Computed values

## Mg0.25Zn0.75WO4 in P2/c, disordered solid solution
HSE results
calculated band gap: 4.52 eV